DFT results

compound & space group & case & functional & result \\
\hline
antifluorite Li₂O & - & +1.5% strain applied along the [001] axis & DSH & calculated smallest direct gap 9.208 eV \\
tetragonal Sn₂HfO₄ & P4₂/mbc & - & HSE06 & calculated smallest direct gap 2.727 eV \\
MgHg3SSe2Te & Cm & -1.2% biaxial strain in the (100) plane & HSE06 & calculated smallest direct gap 0.870 eV; strain energy E_s 2.307 meV/atom; mean in-plane normal stress in the tension-positive convention -1.047 GPa \\
SrPdF6 & Fm-3m & +1% biaxial strain in the (001) plane & HSEsol & calculated smallest direct gap 4.625 eV; strain energy E_s 1.687 meV/atom; mean in-plane normal stress in the tension-positive convention 1.353 GPa \\
cubic YRhTe & F4̄3m & - & LDA & calculated smallest direct gap 0.454 eV \\
triclinic AlGa₃S₆ & P1 & - & HSE06 & calculated smallest direct gap 3.091 eV \\
tetragonal Cd₂AsI & I4̄2d & - & r²SCAN+D3(BJ) & calculated smallest direct gap 1.092 eV \\
Na2Ga2OSe3 & C2 & +1% uniaxial strain along [010] & TASK & calculated smallest direct gap 3.688 eV \\
orthorhombic MgSe₂ & Pnnm & - & HSE06 & calculated smallest direct gap 2.216 eV \\
Li2InRhO4 & P2/m & - & PBEsol & calculated smallest direct gap 1.173 eV \\
orthorhombic GaAl₄PAs₄ & Imm2 & under an applied pressure of 3 GPa & HSE06 & calculated smallest direct gap 2.134 eV \\
monoclinic TlMgGaI₂Br₄ & C2 & - & PBEsol & calculated smallest direct gap 1.773 eV \\
Sn5Si3 & P-43m & - & evGW@r²SCAN & calculated smallest direct gap 0.362 eV \\
orthorhombic TaNbV₂O₁₀ & Amm2 & - & LDA+U & calculated smallest direct gap 1.718 eV \\
rhombohedral CdAlSbSe & R3m & - & optB88-vdW & calculated smallest direct gap 0.442 eV \\
monoclinic Li₂YAlSeS₃ & Pm & with the lattice vectors of Li₂YScSeS₃ & HSE06 & calculated smallest direct gap 2.532 eV \\